Computed values

At the r²SCAN level, the (110) CaFeH₃ surface in Pm-3m shows a surface energy of 1.2 J/m2. According to r²SCAN, the (31-2) Zr₂CuGa₃ surface in Cm has a surface energy of 1.7 J/m2. At the r²SCAN level, the (010) AlTaO₄ surface in Pbcn shows a surface energy of 1.4 J/m2. At the r²SCAN level, the (2-1-11) surface of Zr3TiTa16N24 in P312 shows a surface energy of 2.5 J/m2. According to r²SCAN, the (0001) CaSiTeO₆ surface in P-31c has a surface energy of 1.1 J/m2. At the r2SCAN+rVV10 level, the (010) Be₂ClF₇ surface in Cc shows a surface energy of 0.5 J/m2. At the r²SCAN level, the (103) Sr₇Bi₂F₁₀ surface in I4/mmm shows a surface energy of 0.6 J/m2. According to r²SCAN, the (103) Ir₃ZnGa₄ surface in P-4n2 has a surface energy of 1.3 J/m2. According to r2SCAN+rVV10, the (001) SiP₄SeCl₂ surface in P-1 has a surface energy of 0.1 J/m2. At the r²SCAN level, the (01-11) Cs₃InV₂O₈ surface in P-3m1 shows a surface energy of 0.4 J/m2. According to r²SCAN, the (312) Sc₄Rh₃Ir surface in P4/mmm has a surface energy of 2.0 J/m2. According to r²SCAN, the (121) perovskite MnVO₃ surface in Pnma (remark: perhaps lowered by a distortion) has a surface energy of 1.0 J/m2. According to r²SCAN, the (110) LiNb₆Ir surface in Pm-3 has a surface energy of 2.4 J/m2. According to r²SCAN, the (010) TlAgZn₂As₂S₆ surface in I222 has a surface energy of 0.4 J/m2. At the r²SCAN level, the (110) K₄Tl₄Al₆Si₆O₂₄ClF surface in P23 (remark: may be polar) shows a surface energy of 1.0 J/m2. At the r²SCAN level, the (021) La₃Cu₃BiSb₃ surface in C2 (remark: may be polar) shows a surface energy of 1.0 J/m2. At the r²SCAN level, the (211) Sr₂₁La₆O₂₆ surface in Immm (remark: perhaps lowered by a distortion) shows a surface energy of 0.8 J/m2. At the r²SCAN level, the (01-13) SrGe₈ surface in P-3m1 shows a surface energy of 0.9 J/m2. At the r²SCAN level, the (112) PaAu₂Sn surface in I4/mmm shows a surface energy of 1.0 J/m2. According to r2SCAN+rVV10, the (121) BeInAlSiAs₄ surface in I-4 has a surface energy of 1.1 J/m2. At the r²SCAN level, the (121) zeta-Fe2N-type W₂C surface shows a surface energy of 2.9 J/m2. At the r²SCAN level, the (211) Zr₂Co₆B surface in Fm-3m shows a surface energy of 2.6 J/m2. According to r2SCAN+rVV10, the (021) surface of SnGeSe2 in Pmn21 has a surface energy of 0.3 J/m2. At the r2SCAN+rVV10 level, the (112) InAl₂BiSb₂ surface in I-4m2 shows a surface energy of 0.7 J/m2.